DFT results

formula & space group & theory & ΔE$_f$ [eV/atom] \\
\hline
TaNbPdNi intermetallic & #99 & r²SCAN & -0.3 \\